Calculated properties

a-InGaZnO4 at a low density of 5.53 g/cm³, O atom (bonded to 1 In, 1 Ga and 2 Zn; 2.61 Å from the defect) at an O vacancy (charge +2; the missing O was bonded to 1 In and 2 Ga; nearest metals In at 2.3 Å, Ga at 2.5 Å, Zn at 2.9 Å, Ga at 3.1 Å and Ga at 3.5 Å) by LAK on r2SCAN geometries (remark: such values missed their lab check; a learned potential made the glass) → electric quadrupole coupling constant C_Q of the O-17 nucleus 1.70 MHz